Simulation summary

MgN2OZr2 (I4/mmm)
functional: DFT-PBE
theoretical density: 6.00 g/cc
E_compound − E_competing phases: 109 meV atom⁻¹
cohesive energy of the solid: 6.54 eV per atom
density of states at the Fermi level: 0.17 per eV per atom

Li2PdAs (F-43m)
functional: DFT-r2SCAN
theoretical density: 5.88 g/cc
E_compound − E_competing phases: 10 meV atom⁻¹
cohesive energy of the solid: 3.21 eV per atom
density of states at the Fermi level: 0.34 per eV per atom

Ca2MgN6Si3 (P1)
functional: DFT-PBE
theoretical density: 3.14 g/cc
E_compound − E_competing phases: 23 meV atom⁻¹
cohesive energy of the solid: 5.39 eV per atom

Ca3Ga5Si5Sr2 (P-6m2)
functional: r²SCAN+rVV10
theoretical density: 3.92 g/cc
E_compound − E_competing phases: 1 meV atom⁻¹
cohesive energy of the solid: 3.87 eV per atom
density of states at the Fermi level: 0.39 per eV per atom

glaserite-type K3O8TmV2
functional: DFT-r2SCAN
theoretical density: 3.84 g/cc
E_compound − E_competing phases: -35 meV atom⁻¹

ClORh (Pmmn)
functional: r²SCAN+rVV10
theoretical density: 5.31 g/cc
E_compound − E_competing phases: 86 meV atom⁻¹
cohesive energy of the solid: 4.18 eV per atom

Zr2AsTe (P63/mmc)
functional: DFT-r2SCAN
theoretical density: 7.03 g/cc
E_compound − E_competing phases: -7 meV atom⁻¹
cohesive energy of the solid: 5.32 eV per atom
density of states at the Fermi level: 0.42 per eV per atom

BNZn (R-3m)
functional: r²SCAN+rVV10
theoretical density: 4.33 g/cc
E_compound − E_competing phases: 60 meV atom⁻¹
cohesive energy of the solid: 5.14 eV per atom
density of states at the Fermi level: 0.09 per eV per atom

ZrSb3 (Im-3m)
functional: r²SCAN+rVV10
theoretical density: 6.81 g/cc
E_compound − E_competing phases: 424 meV atom⁻¹
cohesive energy of the solid: 3.66 eV per atom
density of states at the Fermi level: 0.86 per eV per atom

Br4Cs2H2Sn (C2/m)
functional: DFT-r2SCAN
theoretical density: 3.79 g/cc
E_compound − E_competing phases: 102 meV atom⁻¹
cohesive energy of the solid: 2.73 eV per atom

Ca10O25P6 (P-6)
functional: DFT-r2SCAN
theoretical density: 3.09 g/cc
E_compound − E_competing phases: 3 meV atom⁻¹
cohesive energy of the solid: 5.88 eV per atom

Ca2Mg5NaPd2 (P4/mbm)
functional: DFT-r2SCAN
theoretical density: 3.04 g/cc
E_compound − E_competing phases: 53 meV atom⁻¹
cohesive energy of the solid: 2.53 eV per atom
density of states at the Fermi level: 0.48 per eV per atom

AgCa2Cl6K (R3)
functional: r²SCAN+rVV10
theoretical density: 2.69 g/cc
E_compound − E_competing phases: 45 meV atom⁻¹
cohesive energy of the solid: 3.89 eV per atom

Cl6PRb (R-3m)
functional: r²SCAN+rVV10
theoretical density: 2.69 g/cc
E_compound − E_competing phases: 35 meV atom⁻¹
cohesive energy of the solid: 2.67 eV per atom

RbTl3IBr3 (Pm-3m)
functional: r²SCAN+rVV10
theoretical density: 5.73 g/cc
cohesive energy of the solid: 2.84 eV per atom

AlLiS4Si (I-4)
functional: DFT-r2SCAN
theoretical density: 2.18 g/cc
cohesive energy of the solid: 4.21 eV per atom